Computed values

formula  symmetry  method  shear modulus (Hill average) [GPa]  Young's modulus (Hill average) [GPa]  elastic constant C11 [GPa]  elastic constant C12 [GPa]  elastic constant C13 [GPa]  elastic constant C33 [GPa]
Sc5P4Se  I4/m  PET-OMat-S (machine-learned potential)  60.90  150.2  197.8  49.06  33.35  217.3
CdZnSiGeAs4  I-4  r2SCAN  38.71  97.91  106.4  49.76  52.83  100.0